First-principles data

Crystal  Case  Functional  Remark  Result
amorphous InGaZnO₄ surface with 6.9 OH groups per nm²  band of the rock of CH3 bonded to Al (the lower in wavenumber of 2 such; 2 modes per cell) at the reacting site after the step O-H* + AlMe3 → O-AlMe2* + CH4, cell area 1.2 nm²  r2SCAN+rVV10  such values missed their lab check in r2SCAN+rVV10; one small patch, and a learned potential made the glass; the product may have lower forms  ω_harm (lowest mode of the band) 581 1/cm; harmonic frequency ω of the band's highest-frequency mode 609 1/cm; harmonic vibrational frequency for an electric field normal to the surface 609 1/cm; harmonic wavenumber ν̃ probed by an in-plane electric field 599 1/cm
amorphous In-Ga-O with In:Ga = 1:2  O vacancy holding one H (charge 0; as H on metal; the missing O was bonded to 1 In and 2 Ga; nearest metals Ga at 1.7 Å, Ga at 1.9 Å, Ga at 3.0 Å, Ga at 3.2 Å and In at 3.3 Å)  LAK on r2SCAN geometries  not checked against measurements; a learned potential made the glass; it may ionize in a larger cell; this form is never the stable one in HSE06  standard deviation σ of the entire In, Ga and H hyperfine pattern in ESR 270.9 mT; root-mean-square width of the entire electron spin resonance spectrum arising from indium, gallium and hydrogen hyperfine interactions (neglecting the nucleus that broadens it most) 49.3 mT; normalized participation ratio of the spin density (~180-atom cell) 0.051
bare θ-TaN(0001), ending in Ta  ordered monolayer of the phosphonic acid C8H19O3P (R-PO(OH)2 → RPO3H* + ½ H2, R = octyl), 4.48 molecules per nm², 1 per cell  rev-vdW-DF2  -  number of gauche defects in the tails 0 per cell; mean number of adsorbate–substrate bonds 3 per molecule; mean d(O_mol–Ta_surf) 2.24 angstrom
dangling bond on a silicon atom with two Si and one O nearest neighbors, in the vicinity of the Al₂O₃/Si(001) interface  0.6 Å into the Si from interface 1, the upper (001) face of Si against Al2O3, total charge 0, reaction: Si• + H2S → Si-SH + H  r2SCAN + transition-state theory with a kT/h prefactor  one path at one site in one model; the bonds that change differ from those named; the released atom ends up bonded, not free; only one step of a longer route, starting from an intermediate; not checked against measurements  log10 of the ZPE-corrected reverse rate constant in s⁻¹ at 125 °C 10.8; log10 of the ZPE-corrected reverse rate constant in s⁻¹ at 400 °C 11.9